Calculated properties

Al$_{2}$Na$_{2}$P$_{2}$S in C2/m was studied in r²SCAN (remark: doubtful), where its m$_{e}$* equals 0.54 m0.

Zn$_{5}$Ca$_{3}$O$_{8}$ in P3m1 was studied in GGA-PBEsol, where its m$_{e}$* equals 0.26 m0.

In4GaSb3Te3 in Pmm2 was studied in r²SCAN (remark: doubtful: the gap is so narrow that the bands may be inverted), where its m$_{e}$* equals 0.06 m0.

Within r²SCAN, NaKS$_{2}$O$_{5}$ in P2$_{1}$/m is found to have a m$_{e}$* of 1.75 m0.

Cs2MgPbSe3S in Cm was studied in GGA-PBEsol (remark: doubtful), where its m$_{e}$* equals 1.11 m0.

Within DFT-LDA, MgSnN2 in Cm is found to have a m$_{e}$* of 0.11 m0.

ScIn$_{5}$N$_{6}$ in P31m was studied in HSE12+SOC, where its m$_{e}$* equals 0.19 m0.

Within r2SCAN+SOC, BeLi2Cl4 in I-42m is found to have a m$_{e}$* of 0.49 m0.

LaLu3O4F4 in Imm2 was studied in r2SCAN+D3(BJ)-ATM, where its m$_{e}$* equals 0.91 m0.

Within GGA-PBEsol, Si$_{3}$GeN$_{4}$ in Pm is found to have a m$_{e}$* of 0.42 m0.

Rb$_{3}$ClBr$_{2}$ in P$\bar{3}$m1 was studied in DFT-LDA, where its m$_{e}$* equals 0.38 m0.

Within rVV10, GaIn$_{3}$Te$_{10}$ in Cm is found to have a m$_{e}$* of 0.19 m0.

Within GGA-PBEsol, SnGa$_{2}$Al$_{2}$As$_{2}$Se in C2 is found to have a m$_{e}$* of 0.06 m0.

Within HISS, Zn2OS in I-42d is found to have a m$_{e}$* of 0.23 m0.

Within HSE, Cu$_{2}$LiSbS$_{4}$ in I$\bar{4}$ (remark: doubtful) is found to have a m$_{e}$* of 0.26 m0.

AlSrNaH$_{6}$ in F$\bar{4}$3m was studied in GGA-PBEsol, where its m$_{e}$* equals 0.49 m0.

Fr$_{5}$HBr$_{4}$ in I4/m was studied in mBEEF, where its m$_{e}$* equals 0.61 m0.

K2Na2Cu4TeSe3 in Cm was studied in r2SCAN+D3(BJ), where its m$_{e}$* equals 0.12 m0.

SnBa$_{4}$SiSe$_{8}$ in Pm was studied in r²SCAN, where its m$_{e}$* equals 0.49 m0.

Within r²SCAN, SrP$_{2}$O$_{6}$ in P$\bar{3}$1m is found to have a m$_{e}$* of 0.54 m0.

Within DFT-LDA, Al$_{4}$C$_{2}$SSe in I$\bar{4}$ is found to have a m$_{e}$* of 0.31 m0.

Within r2SCAN+SOC, AlSiTe$_{3}$ in C2/m is found to have a m$_{e}$* of 0.45 m0.

Within LAK, ScCsO$_{2}$ in P4/nmm is found to have a m$_{e}$* of 1.13 m0.

Within SCAN+rVV10, Cd$_{2}$BeO$_{3}$ in Imm2 is found to have a m$_{e}$* of 0.20 m0.

In$_{2}$Ag$_{2}$Te$_{3}$Se in C2 was studied in HSE, where its m$_{e}$* equals 0.09 m0.

CsRb4Cl5 in Immm was studied in GGA-PBEsol, where its m$_{e}$* equals 0.41 m0.

AsNbO4 in Cmc21 was studied in EV93, where its m$_{e}$* equals 1.92 m0.

Al$_{2}$Ga$_{2}$InSb$_{5}$ in I$\bar{4}$m2 was studied in TASK, where its m$_{e}$* equals 0.08 m0.

LiAgTa2O6 in R3 was studied in vdW-DF-cx, where its m$_{e}$* equals 0.86 m0.

Within HSEsol, Ag2Ga2SeTe3 in C2 is found to have a m$_{e}$* of 0.10 m0.

Within HSEsol, Li$_{5}$KF$_{6}$ in C2/m is found to have a m$_{e}$* of 0.73 m0.

HgLiFrS$_{2}$ in I$\bar{4}$m2 was studied in PBEsol+SOC, where its m$_{e}$* equals 0.16 m0.